We ran PBEsol+DMFT on the (10-10) surface plane of kotulskite (palladium monotelluride) (3.6 Å film) and found that its largest long-lived d-shell local moment in the paramagnetic state is 0.029 Bohr magnetons, its max. d-shell μ_inst is 0.698 Bohr magnetons and its quasiparticle mass enhancement factor m*/m_b is 1.023.
We ran PET-OMAD-S (machine-learned potential) on Li5CuSb2S8 in P1, triclinic and found that its cell volume per atom is 21.0 A^3/atom.
We ran LDA on Cd3S2Te(0 1 0) surface in Imm2, orthorhombic (12.8 Å film) and found that its calculated E_gap is 0.80 eV.
When TaCoNiSi3(11-20) surface in R3m, rhombohedral (9.6 Å film) is calculated with LDA, the calculated E_gap is 0.00 eV.
We ran PBEsol on TlHfS2F in P2_1/m, monoclinic and found that its minimum optical phonon frequency ω_min at the Γ point (imaginary modes negative) is 28.50 1/cm.
We ran PBEsol on WCo2Al in P4/mmm, tetragonal and found that its cell volume per atom is 11.9 A^3/atom.
When HfZr2C3(10-10) surface in P-3m1, trigonal (14.2 Å film) is calculated with PBEsol, the mean density of states in a window of roughly ±0.2 eV centred on E_F is 0.376 states/eV per atom.
When Te substituting for S (site 2 of 2) in a sheet of HfS2Br2 (1 in 12) is calculated with LAK, the VBM depth below vacuum is 6.15 eV.
We ran PBEsol on La4SnSe3 in I4/mmm and found that its cell volume per atom is 29.0 A^3/atom.
When Bi substituting for Cd in Ca2CdAsSb in Cmc21 (1 in 6) is calculated with MACE-MPA-0 (machine-learned potential), the substitution energy E_sub is 1.28 eV.
We ran HSE06+D3 on a two-dimensional (2D) nanosheet of PdSnSe4 in C2/m, monoclinic (4 layers) and found that its conduction band minimum below the vacuum level is 4.94 eV.
We ran HSE06 on Ta at the Nb position (Ta_Nb) (site 2 of 2) in Ti5Nb3CN7 in Cm, monoclinic (1 in 6) and found that its substitution energy E_sub is -0.02 eV.
We ran rVV10 on Sb at the Se position (Sb_Se) in ordered GeS0.5Se0.5 in P3m1, trigonal (1 in 9) and found that its lattice parameter a is 3.780 Å, its lattice constant c is 7.953 Å, its average bond length at the dopant site (3 nearest neighbors) is 2.741 Å and its volume change per atom is 0.046 %.
We ran HSE06 on Cs2TeI4 in I4/mmm, tetragonal and found that its calculated lowest direct bandgap is 2.521 eV and its hole conductivity effective mass (directional harmonic mean) is 4.829 m_0.
We ran r2SCAN on LaYAg2(1 1 0) surface in P4/mmm, tetragonal (10.3 Å film) and found that its workfunction is 3.02 eV.
When BNbO4 in F-43m, cubic is calculated with r2SCAN, the lattice parameter a is 7.597 Å.
When RbMgRhCl6(11-20) surface in P312, trigonal (12.5 Å film) is calculated with PBEsol, the surface energy σ is 0.37 J m⁻².
When a two-dimensional (2D) nanosheet of rhenium ditelluride (ReTe2) in P-1, triclinic (1 layer) is calculated with HSE12, the VBM depth below vacuum is 5.18 eV.
When Zr2TiSe3Te3 in Cm is calculated with HSE06+D3(BJ), the mean density of states in a window of roughly ±0.4 eV centred on E_F is 0.162 states/eV per atom.
When K4BiSb3S4Se4 in Cm, monoclinic is calculated with TM (remark: doubtful: it includes the strain energy of another functional's geometry), the ΔE_f is -0.77 eV per atom.
We ran LDA on V substituting for Ru in RuO2 in Pa-3 (1 in 8) and found that its mean density of states in a window of roughly ±0.4 eV centred on E_F is 0.649 states/eV per atom.
When Sc6Sn2N(1 1 1) surface in Fm-3m, cubic (5.1 Å film) is calculated with LDA, the workfunction is 4.02 eV.
When K2CdSnS4 in I-42m, tetragonal is calculated with HSE06, the calculated lowest direct bandgap is 3.310 eV.
When Pd2AuSn4 in R-3m, rhombohedral is calculated with PET-OMat-S (machine-learned potential) (remark: without LO-TO splitting), the highest-frequency Γ mode without LO–TO splitting is 161 1/cm.
When BaSr3N2FBr in P2/m, monoclinic is calculated with r2SCAN, the cell volume per atom is 22.8 A^3/atom.
We ran HSE06 on a film, in (010) orientation, of sodium gallate (NaGaO2) (about 7 Å thick) and found that its calculated E_gap is 4.04 eV.
When Ta at the Ti position (Ta_Ti) (next to 4 Cu and 4 Ru) in Ti4Ru3Cu in Pmmm, orthorhombic (1 in 16) is calculated with r2SCAN, the mean density of states in a window of roughly ±0.4 eV centred on E_F is 0.546 states/eV per atom.
When a neutral H interstitial defect (H_i) in CsK2ScP2O8 in P-3m1, trigonal (28-atom cell) is calculated with PBEsol, the calculated width of the largest electronic gap close to E_F is 4.767 eV and the calculated HOMO-LUMO gap is 0.000 eV.
When Mg2NiSi(11-20) surface in P6_3/mmc, hexagonal (10.2 Å film) is calculated with PET-OMat-S (machine-learned potential), the surface energy σ is 1.12 J m⁻².
We ran r²SCAN+D3(BJ)+SOC on Zn substituting for Pt in PtPdAgGa in P4mm (10% Zn) and found that its mean density of states in a window of roughly ±0.4 eV centred on E_F is 0.285 states/eV per atom.
We ran r2SCAN on VTe4(1 0 0) surface in P4/mcc, tetragonal (19.1 Å film) (remark: doubtful: it includes the strain energy of another functional's geometry) and found that its surface energy σ is 0.08 J m⁻².
We ran r2SCAN on a neutral F interstitial in CuSbF6 in R-3 (32-atom cell) and found that its maximum host-atom displacement is 0.564 Å.